Computed values

Tetrakis(dimethylamido)hafnium adsorbed on bare Ir(111) (1.02 nm² cell) was studied in RPBE//r²SCAN+rVV10 (remark: not checked against measurements), where its molecular E_ads, negative for exothermic adsorption equals -0.07 eV.
Tetraisopropoxohafnium adsorbed on a full inhibitor layer of (dimethylamino)trimethylsilane (bound by SiMe3(NMe2) + H* → SiC3H9* + C2H7N; 2.5 per nm²), less one molecule per cell, on amorphous HfO2 with 6.7 OH per 100 Å² of surface (1.19 nm² supercell) was studied in rev-vdW-DF2//r²SCAN+rVV10 (remark: not checked against measurements; one patch of a glass that a learned potential made), where its molecular E_ads, negative for exothermic adsorption equals -1.05 eV.
Tetrakis(dimethylamido)hafnium adsorbed on a full inhibitor layer of benzoic acid (bound by PhCOOH → C7H5O2* + ½ H2; 2.0 per nm²) on bare W(110) surface (1.48 nm² supercell) was studied in optB88-vdW//r²SCAN+rVV10 (remark: not checked against measurements), where its molecular E_ads, negative for exothermic adsorption equals -1.06 eV.
Within r²SCAN+rVV10, bis(ethylcyclopentadienyl)ruthenium adsorbed on a full inhibitor layer of (dimethylamino)trimethylsilane (bound by SiMe3(NMe2) → SiC5H14N* + ½ H2; 1.9 per nm²) on bare Cu(110) surface (1.08 nm² supercell) (remark: not checked against measurements) is found to have a molecular E_ads, negative for exothermic adsorption of -0.84 eV.
HfCl4 adsorbed on a full inhibitor layer of acetone (bound by acetone → C3H5O* + ½ H2; 4.4 per nm²), less one molecule per cell, on bare Ru(0001) surface (1.57 nm² supercell) was studied in optB88-vdW//r²SCAN+rVV10 (remark: not checked against measurements), where its molecular E_ads, negative for exothermic adsorption equals -1.42 eV.
Within rev-vdW-DF2//r²SCAN+rVV10, MoCl5 adsorbed on a full inhibitor layer of acetic acid (bound by AcOH + OH* → C2H3O2* + H2O; 4.1 per nm²), less one molecule per cell, on OH-terminated a-MoO3 (4.1 OH/nm²) as a model for molybdenum native oxide (1.46 nm² supercell) (remark: not checked against measurements; a structure isn't fully relaxed; one patch of a glass that a learned potential made; the reference layer relaxed to a lower form) is found to have a molecular E_ads, negative for exothermic adsorption of -0.90 eV.
H2 adsorbed on amorphous WO3 with 4.1 OH per nm² (a model of tungsten's native oxide), carrying the product of Ru(PhEt)(Et-chd) → Ru(PhEt)* + Et-chd (1.46 nm² supercell) was studied in optB88-vdW//r²SCAN+rVV10 (remark: not checked against measurements; its electronic state is in doubt; one patch of a glass that a learned potential made; the precursor's own reaction is doubtful), where its molecular E_ads, negative for exothermic adsorption equals -0.14 eV.
Within r²SCAN+rVV10, trihydrido(trimethylamine)aluminium adsorbed on a full inhibitor layer of aniline (bound by aniline → C6H6N* + ½ H2; 4.5 per nm²) on bare TiN(100) (1.78 nm² cell) (remark: not checked against measurements; its electronic state is in doubt) is found to have a molecular E_ads, negative for exothermic adsorption of -0.34 eV.
Bis(ethylcyclopentadienyl)ruthenium adsorbed on a full inhibitor layer of (3-aminopropyl)triethoxysilane (bound by APTES + H* → SiC7H18NO2* + C2H6O; 0.7 per nm²) on methylated amorphous SiO2 (a model of SiOCH), with 2.8 Si-CH3 and 1.4 OH per nm² (1.45 nm² cell) was studied in r²SCAN+rVV10 (remark: not checked against measurements; one patch of a glass that a learned potential made; the slab may have a lower form), where its molecular E_ads, negative for exothermic adsorption equals -0.81 eV.
Within RPBE//r²SCAN+rVV10, tetraisopropoxohafnium adsorbed on bare Co(0001) surface (1.47 nm² supercell) (remark: not checked against measurements) is found to have a molecular E_ads, negative for exothermic adsorption of 1.14 eV.
Within HSE06-D3(BJ)//r²SCAN+rVV10, bis(ethylcyclopentadienyl)ruthenium adsorbed on a full inhibitor layer of butanethiol (bound by BuSH + OH* → C4H9S* + H2O; 5.5 per nm²) on hydroxylated (0001) surface of wurtzite ZnO with 5.6 bridging OH groups per nm² (1.44 nm² supercell) (remark: not checked against measurements; the polar slab has an unscreened field) is found to have a molecular E_ads, negative for exothermic adsorption of -0.49 eV.
Within r²SCAN+rVV10, MoCl5 adsorbed on a full inhibitor layer of FC6H4NH2 (bound by FC6H4NH2 + OH* → C6H5NF* + H2O; 3.6 per nm²), less one molecule per cell, on amorphous Al2O3 with 7.2 OH per 100 Å² of surface (1.11 nm² supercell) (remark: not checked against measurements; includes a rearrangement of the surface; one patch of a glass that a learned potential made; the slab has a lower form) is found to have a molecular E_ads, negative for exothermic adsorption of -1.55 eV.